Simulation summary

When the (11-20) surface plane of AuRbTe (P63/mmc, No. 194) (thickness t = 7.0 Å) is calculated with r2SCAN, the surface energy γ is 0.21 J/m^2. When a La-on-Sr substitution (La_{Sr}) in cubic perovskite strontium ferrate(IV) (1-in-7 replacement) is calculated with PBEsol, the energy of substitution is -2.60 eV. When a neutral Sb monovacancy (V_{Sb}) (site 3 of 3) in As3Ga5InSb3 (Pmm2, No. 25) (supercell size: 24 atoms) is calculated with BLYP (remark: doubtful), the total spin magnetic moment of the cell is 0.324 Bohr magnetons and the largest atomic spin magnetic moment is 0.029 Bohr magnetons. When Al2In2N7Sc3 (R-3m, No. 166) is calculated with MACE-MPA-0 (machine-learned potential), the formation enthalpy is -1.04 eV per atom. We ran PBEsol on Ag2SnTe3 (Cc, No. 9) and found that its Hill shear modulus is 12.94 GPa, its E_Hill is 35.32 GPa and its VRH Poisson's ratio is 0.365. We ran rVV10 on S substituting for Cl (2-fold site) in ICl (Cm) (1 in 16) (remark: doubtful: it relaxed to a cell whose proportions differ from the given one's by over 8%) and found that its energy of substitution is 1.27 eV. We ran r2SCAN+rVV10 on a P-on-S substitution (P_{S}) (site 1 of 3) in InS6Ti3 (P-3m1, No. 164) (1-in-18 replacement) and found that its near-Fermi-level density of states (DOS, window half-width ≈ 0.4 eV) is 0.319 states/eV per atom. We ran HSE06 on Ge2HfNi2Ti (Cm, No. 8) and found that its cell length a is 4.033 Å, its c is 19.80 Å, its theoretical density is 8.734 g cm⁻³, its average nearest-neighbor distance is 2.425 Å and its Ge–neighbour distance averaged over the 4 closest atoms is 2.472 Å. When an Au-on-Ag substitution (Au_{Ag}) (site 1 of 3) in Ag5In3 (Cmmm, No. 65) (1-in-20 replacement) is calculated with PBEsol, the energy of substitution is -0.18 eV. We ran LDA on a Sb-on-As substitution (Sb_{As}) in AsS2Sc3 (P-3m1, No. 164) (1-in-4 replacement) and found that its energy of substitution is 1.40 eV. We ran WC on AgAu8PdSr2 (P-6m2, No. 187) and found that its theoretical energy gap is 0.00 eV. When the (100) surface plane of LaMgNO (Pca21, No. 29) (thickness t = 8.5 Å) is calculated with r2SCAN, the CBM depth below vacuum is 1.49 eV.